First-principles data

Mg2SnSiN4 in I-4, No. 82, +2% uniaxial strain along [001] / PBEsol / average lateral strain: -0.781 %
C4H5N3O5 in P-1, No. 2, +1.5% biaxial strain in the (001) plane, other dimensions held / r²SCAN+D4 / computed band gap: 2.93 eV
NaLi2LaP2 in P-3m1, No. 164 / M06-SX / computed minimum direct energy gap: 1.883 eV
Pd2CoNi4 in Imm2, No. 44 / EAM (force field) / incompressibility: 157 GPa
CH6F6N3As in R-3m, No. 166, at 1.5 GPa / HSE06+D3(BJ) / atomic volume: 9.1 Å^3/atom
Ti2PtAl3 in Cmmm / PBEsol / atomic volume: 15.1 Å^3/atom
Ni6HfGe4 in P-6m2, No. 187 / vdW-DF2 / electronic DOS in a window of about ±0.4 eV centered on the Fermi energy: 0.562 states/eV per atom
SrAsH in R3m, +0.75% biaxial strain in the (0001) plane / PBEsol / electron effective mass m*: 0.35 m_e
BiAs3Se6 in P21/m, No. 11, -1.5% biaxial strain in the (001) plane / PET-MAD-S 1.6 (machine-learned potential) / atomic volume: 27.0 Å^3/atom
CsIrS2 in R3m, No. 160 / r²SCAN / electron effective mass m*: 0.50 m_e
LiO2Br in P42/ncm, No. 138, -1.2% biaxial strain in the (001) plane / DD-RSH-CAM / computed minimum direct energy gap: 4.930 eV
GaAl2PAs2 in Imm2, No. 44, -3% biaxial strain in the (100) plane / PBE0@PBE / computed minimum direct energy gap: 2.853 eV
RhPt7 in Fm-3m, on the lattice of RhLi7 / PBEsol / computed band gap: 0.00 eV
CsAgO2 in Pmmm, No. 47 / MACE-MPA-0 (machine-learned potential) / incompressibility: 37 GPa
BaMg6Li2Au2 in Amm2, No. 38 / PET-OMAD-S (machine-learned potential) / modulus of rigidity (Hill average): 16.20 GPa / Hill-averaged Young's modulus: 42.03 GPa / Poisson's ratio (Hill): 0.297 / polycrystalline P-wave velocity: 3.502 km/s / polycrystalline transverse sound velocity: 1.882 km/s / θD from the mean sound velocity: 220.6 K
BaNiSn2 in Cmcm / r²SCAN / θD from the mean sound velocity: 241.7 K